Simulation summary

| formula | method | remark | result |
|---|---|---|---|
| S in a void of the film (site 3, with 2 Ti, 2 Ge and 2 Si as neighbours) at a contact of amorphous Ti0.50(Si,Ge)0.50 on Si0.5Ge0.5, sample 17 | HSE06 + spin-orbit coupling | - | segregation energy with respect to a bulk site -2.72 eV; change in electron Schottky barrier height -0.026 eV |
| substitutional C on Ge site 5 of plane 2, with 3 Ge and 1 Si nearest neighbors, in wide sample 9 of an amorphous Ti<sub>0.50</sub>(Si,Ge)0.50 contact to Si<sub>0.5</sub>Ge<sub>0.5</sub> | HSE06 + spin-orbit coupling | - | segregation energy with respect to a bulk site 0.27 eV; change in electron Schottky barrier height 0.022 eV |
| O<sub>2</sub> on Ru(0001) precovered with 1/2 ML O under +2% strain | the mean of r2SCAN and BEEF-vdW | - | O<sub>2</sub> dissociation barrier 0.00 eV; O<sub>2</sub> adsorption energy (dissociative) -3.81 eV; work function before O<sub>2</sub> adsorption 5.94 eV |
| Ru (10-14) grain boundary with O segregated to interstitial sites 1 and 2 | LDA (CP2K, on a learned potential's structure) | - | area-specific resistance (ASR) 0.94 fΩ m² |
| Σ5 (100) twist grain boundary in Cu with a vacancy at the loose site | r2SCAN (our DFT code, on a learned potential's structure, mesh ang: 32) | - | grain boundary segregation energy per defect -0.746 eV; grain boundary formation energy 1.075 J m-2 |
| gas-phase F<sub>3</sub>Si–OSiH<sub>3</sub> | CCSD(T) at the basis limit | - | D(Si–O) 6.398 eV; ΔE<sub>r</sub> (reaction with F atom) -0.783 eV; reaction energy with a CF radical -1.659 eV |
| tin impurity occupying silicon site 3 in plane 3, surrounded by 4 Si, at an amorphous Mo<sub>0.33</sub>Si<sub>0.67</sub> contact on silicon (sample 2) | HSE06 (our DFT code, unrelaxed, spin orbit: False) | - | segregation energy with respect to a bulk site -0.17 eV; change in electron Schottky barrier height -0.008 eV |
| Si diffusion step in model A of non-crystalline SiO<sub>2</sub> (O-Si⁴⁺-O route around site 40, Si-O-Si bridges at 128° and 128°) | r2SCAN (CP2K, relaxed, arrangements: 3) | - | form. energy w.r.t. the atom in c-Si 4.86 eV |
| O adsorbed on monolayer Pt on Ir(111) after exposure to 3 L of O<sub>2</sub> at 400 K | kinetic Monte Carlo on the mean of r2SCAN and BEEF-vdW | - | O coverage 0.00 ML |
| O<sub>ads</sub> on Re(0001) (O<sub>2</sub> dose 8 L, dosing temperature 400 K) | kinetic Monte Carlo on BEEF-vdW (VASP) | - | O coverage 0.60 ML |
| CO release from (H<sub>3</sub>C)<sub>3</sub>Si-OCF | OrbMol (a learned potential, on PBE0 structures) | - | ΔE<sub>r</sub> -2.134 eV |
| Cu Σ17(410) GB with O substituted for Cu at the loose site | r2SCAN (our DFT code, on a learned potential's structure, coarse mesh) | - | grain boundary segregation energy per defect -1.06 eV |
| Σ27(115) rhodium grain boundary with silicon replacing the host atom at the crowded site | DFT (r2SCAN) | - | grain boundary excess volume 0.934 Å; area-specific resistance (ASR) 0.62 fΩ m² |
| oxygen on a monolayer of Ru on Ir(111) | r2SCAN (VASP, four layers) | - | energy of adsorption of oxygen at 1/4 ML surface coverage -3.06 eV |
| Ru grain boundary on (20-21) with interstitial hole 1 occupied by C | r2SCAN (our DFT code, on a learned potential's structure) | - | area-specific resistance (ASR) 0.558 fΩ m² |
| antimony impurity occupying silicon site 4 in plane 3, surrounded by 4 Si, at an amorphous Ti<sub>0.50</sub>Si<sub>0.50</sub> contact on silicon (sample 14) | PET-MAD (a learned potential, unrelaxed) | - | segregation energy with respect to a bulk site -0.31 eV |
| (10-11) GB in Ru with S and O interstitials at sites 1 and 3 respectively | r2SCAN (our DFT code, on a learned potential's structure) | - | area-specific resistance (ASR) 1.411 fΩ m² |
| oxygen on a monolayer of Al on Al on Ag(111) at -2.8% strain | the mean of r2SCAN and BEEF-vdW | - | energy of adsorption of oxygen at 1/4 ML surface coverage -4.66 eV; ΔE<sub>swap</sub> of the top two layers with O adsorbed 0.00 eV atom⁻¹ |
| Sn for Si in plane 1 (site 1, with 2 Ti and 5 Si as neighbours) at a contact of amorphous Ti0.62Si0.38 on Si, sample 2 | r2SCAN (VASP, unrelaxed, k points: 2, spin orbit: False) | - | segregation energy with respect to a bulk site 0.36 eV; change in electron Schottky barrier height -0.026 eV |
| Σ3(111) iridium grain boundary with oxygen segregated to interstitial site 2 | LDA (VASP, on a learned potential's structure, mesh ang: 32, spin orbit: True) | - | grain boundary segregation energy per defect -1.58 eV |
| arsenic impurity occupying silicon site 1 in plane 4, surrounded by 4 Si, at an amorphous Pt<sub>0.50</sub>Si<sub>0.50</sub> contact on silicon (sample 3) | r2SCAN (VASP, relaxed) | - | segregation energy with respect to a bulk site -0.69 eV; change in electron Schottky barrier height -0.911 eV; dopant-induced volume change 2.75 Å3 |
| O<sub>ads</sub> on Pt(111) (O<sub>2</sub> dose 100 L, dosing temperature 300 K) | the mean of r2SCAN and BEEF-vdW | a saddle wasn't confirmed | E<sub>ads</sub> of the last O atoms -1.08 eV; mean adsorption energy of oxygen -1.08 eV |
| P hopping along O-Si⁴⁺-CH2(for O) at a Si(001)/SiO2 interface, model A (around 28: Si-O-Si 148° and 148°) | hybrid DFT (HSE06) | - | energy difference for the hop (final minus initial) -0.960 eV |
| Al-for-Si substitution in layer 1 of a-Ti<sub>0.33</sub>(Si,Ge)0.67/Si<sub>0.5</sub>Ge<sub>0.5</sub> interface sample 3 (site 1, NN: 1 Ge + 3 Si) | HSE06 + spin-orbit coupling | - | segregation energy with respect to a bulk site -0.45 eV; change in electron Schottky barrier height 0.426 eV |
| S-doped Cu Σ17(410) grain boundary (tight substitutional site) | r2SCAN (our DFT code, on a learned potential's structure, mesh ang: 28, transmission mesh ang: 130) | - | area-specific resistance (ASR) 0.642 fΩ m² |
| jump of selenium along Si(IV)–O–Si(IV) unit 16 with a bond angle of 126° in the amorphous SiO<sub>2</sub> network (model F) | HSE06 (VASP, on relaxed structures, arrangements: 3, test path: True) | - | migration barrier 0.0900 eV |
| Σ = 5 (310) boundary in copper containing carbon in interstitial void 2 | r2SCAN (CP2K, on a learned potential's structure, mesh ang: 44, transmission mesh ang: 200) | - | area-specific resistance (ASR) 0.616 fΩ m² |
| Rh Σ5(210) GB with B_i (site 1) + Si_Rh (tight site) | LDA (CP2K, on a learned potential's structure) | - | area-specific resistance (ASR) 1.003 fΩ m² |
| oxidative addition of the H<sub>3</sub>CH<sub>2</sub>Si–Cl bond to BF | CCSD(T) at the basis limit | - | ΔE‡_ins 63.82 kJ mol⁻¹; ΔE<sub>r</sub> -163.74 kJ mol⁻¹ |
| arsenic impurity occupying silicon site 1 in plane 3, surrounded by 4 Si, at an amorphous Ti<sub>0.33</sub>Si<sub>0.67</sub> contact on silicon (sample 2) | r2SCAN (VASP, relaxed, k points: 4) | - | segregation energy with respect to a bulk site -0.58 eV; change in electron Schottky barrier height -0.534 eV; dopant-induced volume change 1.48 Å3 |
| Cu Σ11(113) grain boundary with C at interstitial site 1, C substituted at the loose site and S substituted at the tight site in a 3-fold supercell | HSE06 (VASP, on a learned potential's structure, coarse mesh) | - | grain boundary segregation energy per defect -0.8 eV |
| chemisorbed oxygen on two monolayers of Cu on Co(0001) at +5% strain | the mean of r2SCAN and BEEF-vdW | - | energy of adsorption of oxygen at 1/4 ML surface coverage -1.75 eV; differential O chemisorption energy (1/4 → 1/2 ML) -0.43 eV; adsorption energy E<sub>ads</sub> of the O added between 1/2 and 1 ML 1.03 eV; ΔE<sub>swap</sub> of the top two layers with O adsorbed 0.00 eV atom⁻¹ |